DFT results

We ran the mean of r²SCAN and BEEF-vdW on oxygen adsorbed on Hf(0001) (remark: may be unconverged) and found that its change in work function at 1/4 ML is -0.29 eV.
When atomic oxygen on a Re monolayer on Rh/Re(0001) is calculated with the mean of r²SCAN and BEEF-vdW (remark: may be unconverged), the change in work function at 1/4 ML is -0.11 eV.